Compound, Symmetry, Case, Theory, Remark, Result
a free-standing (001) film of 6 cation layers cut from polar orthorhombic (Pca21) HfO2, -, "polar axis c, with 1 HCl taken up on each face per 26 Å² cell, faces named by its polarization as cut", HSE06 on r²SCAN+rVV10 geometries, not checked against measurements, energy of the crystal that it was cut from relative to the bulk monoclinic (P21/c) phase 72.4 meV per cation
amorphous In-Ga-Zn oxide (In:Ga:Zn = 4:2:3), -, "In atom (neighbours O at 2.08, 2.11, 2.12, 2.19 and 2.19 Å; nearest metal Ga at 2.97 Å; 2.96 Å from the defect) at an O vacancy (charge +1; the missing O was bonded to 1 In and 2 Ga; nearest metals Ga at 1.8 Å, In at 1.9 Å, Ga at 2.9 Å, In at 3.0 Å and Zn at 3.3 Å)", HSE06 on r²SCAN geometries, a learned potential made the glass; this form is never the stable one in HSE06, net s spin on the atom (in its PAW sphere) -0.002 electrons; net p spin on the atom (in its PAW sphere) -0.002 electrons; net d spin on the atom (in its PAW sphere) 0.000 electrons
Y-doped rocksalt AlN with 16.7% of the cation sites substituted, -, "fully relaxed, single Al40Y8N48 SQS", HSE06 on r²SCAN+rVV10 geometries, not checked against measurements, highest filled level relative to the wurtzite phase's (aligned at the anions) 0.62 eV; lowest empty level relative to the wurtzite phase's (aligned at the anions) -0.11 eV
amorphous InGaZnO4 (cooled at 270 K/ps), -, "H atom (neighbours Ga at 1.80 Å (which has 4 O), In at 1.96 Å (4 O); nearest O at 2.54 and 2.65 Å) at an O vacancy holding one H (charge +1; as H on metal; the missing O was bonded to 1 In, 1 Ga and 1 Zn; nearest metals Ga at 2.0 Å, In at 2.1 Å, Zn at 2.7 Å, In at 3.1 Å and Ga at 3.4 Å)", HSE06 on r²SCAN geometries, "such values missed their lab check, which had only other elements; a learned potential made the glass", quadrupole coupling C_Q of ²H 0.060 MHz; field-gradient asymmetry η 0.17
α-quartz silicon dioxide, -, "magnesium dopant on a silicon site complexed with a nitrogen dopant on an oxygen site, charge 0, spin 1/2, about C1 symmetry, nucleus: N with 1 O at 1.34 Å, 1 Si at 1.79 Å and 1 Mg at 2.10 Å, part of the defect and with the most spin", HSE06, -, principal ¹⁴N hyperfine value (smallest in size) -3.80 MHz; principal ¹⁴N hyperfine value (middle in size) -5.82 MHz; principal ¹⁴N hyperfine value (largest in size) 109 MHz; core-polarization part of the isotropic ¹⁴N hyperfine coupling -37.1 MHz
CoSi, P213, Pt on Si's site, r2SCAN, not checked against measurements; it's magnetic in only some functionals, "formation energy relative to that of Pt's most stable site (extreme Co-rich limit, where a native defect costs no energy) 0.00 eV; formation energy relative to that of Pt's most stable site (extreme Si-rich limit, where a native defect costs no energy) 3.25 eV; formation energy relative to that of Pt's most stable site (chemical potentials midway between their two extremes) 1.57 eV"
"thermal ALD of CoSi2 on Si-terminated CoSi2(111) from Co(CH2CHCH2)(CO)3, then SiHCl3, then H2", -, "doses: 10 Pa for 2 s then 100 Pa for 10 s then 100 Pa for 10 s, with 5 s purges", a mean-field microkinetic model on rev-vdW-DF2 (worse than guessing on published processes), "this model missed its lab check; growth from the precursor alone may be false; the model has no sink for the precursor's carbon, so any that stays limits growth; saturation is unsure, as dense layers rebuild the surface; self-limited growth, off the film's composition, with solid C favoured", net Co growth per cycle (200 °C) 0.48 atoms/nm²; net Si growth per cycle (200 °C) 0.25 atoms/nm²
lone strontium adatom on suspended monolayer 1H-MoS2 with a molybdenum monovacancy, -, -, rev-vdW-DF2 on r²SCAN+rVV10 geometries, the same calculation in r2SCAN+rVV10 missed its lab check, "binding energy (at its deepest site, against the free atom, positive if bound) 4.66 eV; energy relative to the free atom (at the transition state for passing through) -3.67 eV; energy relative to an adatom on the pristine sheet (at its deepest site) -3.48 eV; energy relative to an adatom on the pristine sheet (at the transition state for passing through) -2.48 eV"
product complex of the gas-phase reaction RuCp2 + Si(NH2)4 → Ru(NHSi(NH2)3)Cp + CpH, -, singlet; second reactant: a molecular model of an amino group; surface modeled: silicon nitride, ωB97X-D3(BJ), -, Ru-C distance (bond that the reaction breaks) 2.14 Å; Ru-C Mayer bond order (bond that the reaction breaks) 1.41; H-N distance (bond that the reaction breaks) 2.37 Å; H-N Mayer bond order (bond that the reaction breaks) 0.00; Ru-N distance (bond that the reaction forms) 2.10 Å; Ru-N Mayer bond order (bond that the reaction forms) 0.60
the gas-phase dissociation AlCl2(NHtBu)⁺ → AlCl(NHtBu)⁺ (rearranged) + Cl, -, -, ωB97M-V//ωB97X-D3(BJ), not checked against measurements, dissociation energy at 0 K 2.95 eV
clean Mo(110) surface, -, "tetrakis(dimethylamido)molybdenum adsorbed, simulation cell cross-section 1.12 nm²", optB88-vdW//r²SCAN+rVV10, not checked against measurements; the adsorbed molecule has a nearly broken bond, molecular adsorption energy (negative if bound) -3.87 eV
aqueous cleavage of the Ge-F bond of [GeF5-F]²⁻ by water, -, "3 further explicit waters, in pure water, dissociative path", ωB97M-V/C-PCM//B3LYP-D4, this method missed its lab check; the change with temperature is unreliable; continuum solvation is poor at so high a charge, "log10 of the Eyring rate per bond in s⁻¹ (80 °C, in pure water) -3.1; log10 of the Eyring rate per bond in s⁻¹ (160 °C, in pure water) -1.5"